DFT results

| crystal | space group | system | functional | remark | result |
|---|---|---|---|---|---|
| rhombohedral PbCd5S6 | R3, no. 146 | at the lattice parameters of PbCd5Se6 | HSE | - | lowest optical phonon at the zone centre (negative if imaginary) 45.47 cm⁻¹ |
| cubic LiScAuIn | F-43m, no. 216 | - | DFT-LDA | - | mean electron mass 0.77 electron masses |
| trigonal HfV2C3 | P-3m1, no. 164 | - | GGA-PBEsol | - | resistivity times mean free path, ρλ (in the basal plane) 13.81 10⁻¹⁶ Ω m²; resistivity times mean free path, ρλ (along c) 16.23 10⁻¹⁶ Ω m²; Poisson's ratio (Hill average) 0.211; longitudinal speed of sound in a polycrystal 8.025 km/s; transverse speed of sound in a polycrystal 4.854 km/s; elastic Debye temperature 745.0 K |
| WPtRu | P4/nmm | - | PET-OMat-S (machine-learned potential) | without LO-TO splitting | top optical phonon 249 cm⁻¹ |
| Li2TiO3 | Cmmm | - | GGA-PBEsol | - | calculated band gap 2.11 eV |
| trigonal Y2S2Te | P-3m1, no. 164 | - | r²SCAN | without LO-TO splitting | top optical phonon 287 cm⁻¹ |
| monoclinic BaCaAs12 | Pm, no. 6 | - | optB88-vdW | - | energy of formation -0.18 eV per atom |
| monoclinic Cu5Sn | C2, no. 5 | - | AM05 | - | volume 12.9 Å³ per atom |
| tetragonal CsZn4BiAs2 | P4/mmm, no. 123 | at 1 GPa | GGA-PBEsol | - | density of states within about 0.2 eV of the Fermi level 0.164 states/eV per atom |
| Ag2LaInSi | I4mm | - | r²SCAN | - | resistivity times mean free path, ρλ (along c) 12.57 10⁻¹⁶ Ω m² |
| triclinic Ag4C2S5O | P1, no. 1 | - | r²SCAN | - | highest zone-centre vibration of the computed cell 1516 cm⁻¹ |
| orthorhombic palladium monosilicide (PdSi) | Cmcm, no. 63 | - | LAK | - | density of states within about 0.2 eV of the Fermi level 0.255 states/eV per atom; mean Fermi velocity 5.720 10⁵ m/s |
| Sb4Al4P3As5 | Cm | - | PBE0 | - | calculated smallest direct gap 1.615 eV |
| AuCd2GaTe4 | I-42m | - | B3LYP | - | volume 34.5 Å³ per atom |
| tetragonal ScIr3Al2 | P4/mmm, no. 123 | - | vdW-DF-C09 | - | energy of formation -1.00 eV per atom |
| tetragonal MnAl2Te4 | I-42m, no. 121 | +1.12% shear, axes [001] and [110] | HSE | - | mean distance to the nearest neighbour 2.656 Å; shortest distance from Te to its first shell of neighbours 2.640 Å; longest distance from Te to its first shell of neighbours 2.760 Å |